Simulation summary

Q: What does rev-vdW-DF2//r²SCAN+rVV10 give for the reaction [C4H12NSi]* + Mo(CO)6 → [C4H12NSi]Mo(CO)5* + CO at a full inhibitor layer of bis(dimethylamino)dimethylsilane (bound by SiMe2(NMe2)2 + H* → SiC4H12N* + C2H7N; 2.1 per nm²), less one molecule per cell, on a-SiO₂ (4.1 OH/nm²) (slab cell with a surface area of 1.45 nm²) (remark: not checked against measurements; an unconfirmed saddle; one patch of a glass that a learned potential made; the reference layer relaxed to a lower form; the slab has a lower form)?
A: The ETS − E(separated reactants) is 1.26 eV and the activation energy from the adsorbed state is 1.76 eV.

Task: estimate the r²SCAN with HSE06 band edges result for Asᵢ in Ta₃N₅ (tantalum nitride) (Cmcm) (remark: a lower state may be missing; such peaks were too low in GaN).
Answer: luminescence band maximum for radiative capture of a hole by the defect with charge +1 0.70 eV

Q: What does PBEsol + transition-state theory with r²SCAN vibrations give for the Si surface vacancy on CuAl₂-structured Ta₂Si(211) with Si termination (surface atoms displaced to the lowest-energy structure found in the as-cut cell) (remark: the same calculation in r2SCAN missed its lab check on pure metals' adatoms; this form of the face wouldn't be stable in equilibrium)?
A: The base-10 logarithm of the defect diffusion coefficient (cm²/s) across [-111] at 300 °C is -23.4, the log10(δD_s / cm³ s⁻¹) at 100 °C across [-111], stoichiometric crystal is -46.5, the log10(δD_s / cm³ s⁻¹) at 300 °C across [-111], stoichiometric crystal is -33.4 and the log10(δD_s / cm³ s⁻¹) at 400 °C across [-111], stoichiometric crystal is -29.8.

Q: What does RPBE//rev-vdW-DF2 give for the decomposition of chemisorbed or physisorbed CHCCCHCHC to surface-bound CCHCHCCC and H on Al/Ir-terminated IrAl(110)?
A: The reaction barrier measured from the adsorbed reactant is 0.95 eV.

Task: estimate the PBEsol result for V_Zr-V_Al divacancy in intermetallic Zr₄Al₃ (P6/mmm) (remark: the same calculation in r2SCAN missed its lab check on diffusion in compounds; a lower path may exist).
Answer: migration energy Em (∥ c) 2.08 eV and activation enthalpy for diffusion parallel to c, ΔHf + ΔHm, at stoichiometry and 300 °C 6.23 eV

Task: estimate the ωB97M-V/SMD//B3LYP-D4 result for HF-mediated Si–O bond scission in the SiO₂ model cluster SiF₃-OSi(OH)₃ in water (extra explicit waters: 3, etchant: 1 M, mechanism: associative) (remark: this method missed its lab check; the change with temperature is unreliable).
Answer: ΔG‡ at 80 °C (maximum rise in G from the reactants or any prior minimum) 34.9 kJ/mol and log₁₀(k_TST/s⁻¹) per bond (80 °C, [etchant] = 1 M) 7.7

Q: What does transition-state theory on PBE0-D3(BJ) give for the gas-phase reaction V(NEt2)4 → V(NHEt)(NEt2)3 + C2H4 (remark: not checked against measurements)?
A: The log10 of the first-order rate coefficient at the high-pressure limit, in s⁻¹, at 200 °C is -15.7, the log10 of the first-order rate coefficient at the high-pressure limit, in s⁻¹, at 300 °C is -10.6 and the log10 of the first-order rate coefficient at the high-pressure limit, in s⁻¹, at 400 °C is -7.1.

Task: estimate the BEEF-vdW on rescaled rev-vdW-DF2 geometries result for a single Ag-for-Ni substitution in the outermost atomic layer of the Ni-terminated (100) facet of δ-Ni₂Si (cell edges b₀ < a₀ < c₀) (remark: the same calculation in rev-vdW-DF2 missed its lab check on pure metals; the clean slab may be magnetic).
Answer: Ag-on-Ni substitutional formation energy E_form with chemical potentials from the elemental solids (Ni ferromagnetic) 0.36 eV

Q: What does ωB97X-D3(BJ) give for gaseous La(SH)3⁻ (doublet, anion of: tris(sulfanyl)lanthanum)?
A: The Hirshfeld partial charge on lanthanum is 0.23 e, the least positive Hirshfeld charge on one sulfanyl ligand is -0.41 e, the most positive Hirshfeld charge on one sulfanyl ligand is -0.40 e, the Hirshfeld spin population on the La atom is 0.89, the lowest Hirshfeld spin population on one sulfanyl ligand is 0.02 and the highest Hirshfeld spin population on one sulfanyl ligand is 0.05.

Task: estimate the a collision-limit estimate on CCSD(T)//PBE0-D3(BJ) result for the gas-phase reaction SiMe3(SH) → SiMe3 + SH (remark: not checked against measurements).
Answer: maximum possible log10 k∞ at 200 °C, k∞ in s⁻¹ -25.5, maximum possible log10 k∞ at 300 °C, k∞ in s⁻¹ -18.1 and maximum possible log10 k∞ at 400 °C, k∞ in s⁻¹ -12.8

Task: estimate the r²SCAN on r²SCAN+rVV10 geometries result for a surface O atom (bonded to H and Ti, and to Ti of the adsorbate; 0.3 Å above the adsorbate-free surface's top heavy atom) beside the adsorbed product of the step O-H* + O-Ti(NMe2)3* → (O)2Ti(NMe2)2* + HNMe2 (earlier: Ti(NMe2)4 binds at O-H and loses NMe2 as HNMe2) on hydroxylated anatase TiO₂ (001) facet with 4.7 singly coordinated OH groups per nm² (adsorbate coverage of 0.78 per nm²) (remark: the real surface's full reconstruction is left out; the product may have lower forms).
Answer: Bader effective charge of oxygen in the ground state -1.24 e and O Bader charge (core-hole state, incl. hole charge) -0.78 e

Q: What does DD-r²SCAN give for Au_Zr in baddeleyite (O₂Zr) (ground-state structure at each charge state q) (remark: the supercell may bias an open shell's anisotropy; not checked against measurements)?
A: The strain derivative of the defect formation energy, dE_f/dε, for biaxial tension in the (001) plane, q = +2, EF at the VBM is 98 meV/% and the ∂E_form/∂ε for [100] uniaxial loading with free lateral relaxation, tensile strain positive, charge +2, Fermi energy at the VBM is 73 meV/%.